Simulation summary

molybdenite (MoS₂) [P6₃/mmc], Re at the Mo position paired with Se at the S position (Re_Mo–Se_S), 2H polytype, at the measured lattice, charge +1, atom: Mo with 5 S at 2.40 Å and 1 Se at 2.52 Å, 2.5 Å from the defect
functional: PBEsol ΔSCF on r²SCAN geometries
remark: such values missed their lab check, which had only other elements
ΔBE(Mo 3d) vs. defect-free bulk: 0.38 eV

amorphous SiO2 between Mo(110) electrodes with 1.8 more O per nm², Mo atom (bonded to 1 Ti at 2.59 Å, 10 Mo at 2.61 to 3.20 Å and 1 Si at 2.88 Å; bonded to the added Ti; in the electrode's outer plane) at Ti on Si's site (2.5 Å into the amorphous SiO2 from the electrode's outer plane) in a stack
functional: r²SCAN ΔSCF
remark: atoms' shifts narrowly missed their lab check; one small model of the interface; the stack has a lower, rebuilt form; includes a wider rearrangement of the stack
Mo 3d core-level shift relative to the same atom in the defect-free structure: -0.28 eV